First-principles data

DFT-HSE06 run on monoclinic HfO2 in P21/c, Nb on Hf's site next to interstitial H, charge +1, spin 1/2, about C1 symmetry, nucleus: Nb with 7 O at 2.05 to 2.20 Å and 1 H at 2.33 Å, part of the defect and with the most spin (remark: transition-metal guests' couplings missed their lab check; much of the isotropic part may be the PAW potential's error; the PAW potential put a test molecule's isotropic part far off; the orbital term is left out, and may be large) finished: ⁹³Nb HFC principal value (smallest in magnitude) = -133 MHz, intermediate-magnitude principal value of the ⁹³Nb hyperfine tensor = -191 MHz, largest-magnitude principal value of the ⁹³Nb hyperfine tensor = -470 MHz, core-polarization contribution to the ⁹³Nb isotropic hyperfine coupling constant = -49.3 MHz